With PBEsol on r2SCAN geometries, we obtain for an interstitial Sb atom in sp²-bonded a-BN (average of the lowest-energy sites of the cells) (remark: not checked against measurements; the glass is a bond-switching model; the guest binds to a flaw of the glass in some cells; an electronic state is unsure) a transition level above valence band (0/-1) of 1.18 eV.

With r²SCAN, we obtain for Zn on Al's site next to Zn on Al's site in alpha-Al2O3 (space group R-3c) (in its lowest form at each charge) (remark: its two charges lie on unlike sites or axes; not checked against measurements) a transition level above valence band (0/-1) of 0.67 eV, a pressure coefficient of the transition level's height above the valence band (0/-1) of 5 meV/GPa and a pressure coefficient of the transition level's depth below the conduction band (0/-1) of 45 meV/GPa.

With HSE, we obtain for an iron dopant on a titanium site in rutile titanium dioxide (space group No. 136) (N↑ − N↓ equivalent to 5 μB at q = -1 and 4 μB at q = -2) (remark: depends on the cell's size) a transition level above valence band (-1/-2) of 2.59 eV and a transition level below conduction band (-1/-2) of 0.83 eV.

Calculations on a tungsten dopant on an aluminum site in magnesium aluminate spinel (space group No. 227) with HSE (remark: spin-orbit coupling matters here, and is left out; less sure for a partly filled d or f shell; the host's gap may be too narrow) yield a transition level above valence band (+3/+2) of 1.93 eV, a transition level below conduction band (+3/+2) of 5.25 eV, a transition level above valence band (+2/+1) of 2.91 eV, a transition level below conduction band (+2/+1) of 4.27 eV, a transition level above valence band (+1/0) of 4.04 eV and a transition level below conduction band (+1/0) of 3.14 eV.

With G0W0@r2SCAN + r2SCAN relaxation energies, we obtain for interstitial palladium in rutile germania (space group No. 136) (remark: a lower state may be missing; less sure for a partly filled d or f shell; an unsure finite-size correction; the host's gap may be too narrow; not converged with the cell's size; not checked against measurements) a transition level above valence band (+4/+3) of 0.67 eV and a transition level above valence band (+3/+2) of 1.90 eV.

Calculations on the complex formed by a sulfur dopant on an oxygen site and a zirconium dopant on a silicon site in quartz (silica) (space group No. 154) (N↑ − N↓ equivalent to 0 μB at q = +2 and 1 μB at q = +1, higher-lying local minimum at q = +1) with HSE (remark: it has rearranged away from the named sites) yield a transition level above valence band (+2/+1) of 1.55 eV and a transition level below conduction band (+2/+1) of 6.27 eV.

With HSE06 + a hydrogenic model with r2SCAN's band mass, we obtain for interstitial magnesium in rhombohedral bismuth(III) selenide (remark: a lower state may be missing; spin-orbit coupling matters here, and is left out; this method missed its lab check) a transition level above valence band (+2/+1) of 0.84 eV, a transition level below conduction band (+2/+1) of 0.00 eV, a transition level above valence band (+1/0) of 0.84 eV and a transition level below conduction band (+1/0) of 0.00 eV.

Calculations on the complex formed by a silicon dopant on an aluminum site and a titanium dopant on an aluminum site in wurtzite aluminum nitride (lowest-energy configuration for each charge state) with DD-r2SCAN (remark: not checked against measurements) yield a transition level above valence band (0/-1) of 6.13 eV, a pressure coefficient of the transition level's height above the valence band (0/-1) of 13 meV/GPa and a pressure coefficient of the transition level's depth below the conduction band (0/-1) of 31 meV/GPa.

With DD-RSH-CAM, we obtain for a sodium dopant on an aluminum site in InAl3As4 (space group No. 215) (alloy with ordered site occupancies) (remark: not converged with the cell's size) a transition level above valence band (0/-1) of 0.60 eV, a transition level below conduction band (0/-1) of 1.66 eV, a transition level above valence band (-1/-2) of 0.91 eV and a transition level below conduction band (-1/-2) of 1.34 eV.

With PBEsol on r2SCAN geometries, we obtain for an interstitial Zr solute atom in hydrogenated amorphous silicon carbonitride SiCN:H (39% H) (average of the lowest-energy sites of the cells) (remark: not checked against measurements; the glass is a bond-switching model; inside a band) a transition level above valence band (+3/+2) of -0.61 eV.

Calculations on a calcium dopant on a strontium site in cubic STO (space group No. 221) with DD-RSH-CAM (remark: the carriers may be the host's own; a charge may not be stable) yield a transition level above valence band (+2/0) of 1.19 eV and a transition level below conduction band (+2/0) of 3.08 eV.

With HSE, we obtain for the complex formed by a lanthanum dopant on a zirconium site and an yttrium dopant on a zirconium site in HZO (HfZrO4) (space group No. 7) (ordered alloy, lowest-energy configuration for each charge state) (remark: the pair may not be bound; its two charges lie on unlike sites or axes; not checked against measurements) a transition level above valence band (0/-2) of 1.09 eV, a pressure coefficient of the transition level's height above the valence band (0/-2) of 5 meV/GPa and a pressure coefficient of the transition level's depth below the conduction band (0/-2) of 5 meV/GPa.

With DD-r2SCAN, we obtain for the complex formed by a boron dopant on a gallium site and a lithium dopant on a gallium site in α-gallium nitride (N↑ − N↓ equivalent to 1 μB at q = +1 and 0 μB at q = 0, higher-lying local minimum at q = +1) (remark: the same atoms are lower as another defect) a transition level above valence band (+1/0) of 0.58 eV and a transition level below conduction band (+1/0) of 3.11 eV.

Calculations on the complex formed by an aluminum dopant on a silicon site and a chlorine dopant on a carbon site in 4H-silicon carbide (lowest-energy configuration for each charge state) with r²SCAN (remark: not checked against measurements) yield a transition level above valence band (+1/0) of 1.99 eV, a pressure coefficient of the transition level's height above the valence band (+1/0) of 5 meV/GPa and a pressure coefficient of the transition level's depth below the conduction band (+1/0) of -2 meV/GPa.

Calculations on the complex formed by a lattice vacancy and interstitial hydrogen in cubic diamond (carbon) (N↑ − N↓ equivalent to 1 μB at q = 0 and 2 μB at q = -1) with HSE (remark: may be a broken-symmetry spin state) yield a transition level above valence band (0/-1) of 2.36 eV and a transition level below conduction band (0/-1) of 2.93 eV.

With HISS, we obtain for Bi on Si's site next to interstitial Cl in diamond cubic Si (space group Fd-3m) (net spin 1 μB at charge +1 and 0 μB at charge 0) (remark: it has rearranged away from the named sites; one charge is never the lowest (negative U); the pair isn't bound at some charges; this method missed its lab check) a transition level above valence band (+1/0) of 0.66 eV and a transition level below conduction band (+1/0) of 0.76 eV.